DFT results

| Compound | Symmetry | System | Theory | Remark | Result |
|---|---|---|---|---|---|
| SrPtAg4 | P-6m2, hexagonal | - | SevenNet-l3i5 (machine-learned potential) | without LO-TO splitting | highest phonon wavenumber at q = 0 (without LO–TO splitting) 181 cm⁻¹ |
| In2AlN2Sb | P3m1, trigonal | - | PBEsol | - | atomic volume 18.6 Å^3/atom |
| Zr2PbP | P6_3/mmc, hexagonal | -1.5% (10-10) biaxial strain | r2SCAN | doubtful: the average over energy may be far from the value at the Fermi level itself, and can even change the other way | density of electronic states g(E) within roughly 0.2 eV on either side of the Fermi level 0.695 states/eV per atom |
| XeC2O4F2 | C2/m, monoclinic | - | HSE06+D3(BJ) | - | electron band mass 2.26 mₑ |